First-principles data

With SevenNet-0 (machine-learned potential), we obtain for MnNi2Al4 [R-3m] a cell volume per atom of 13 A^3/atom.

Calculations on tetragonal Fe<sub>14</sub>CoPt [I4/mmm, tetragonal] with EAM (force field) (remark: without LO-TO splitting) yield a highest optical phonon frequency at Γ of 321 cm⁻¹.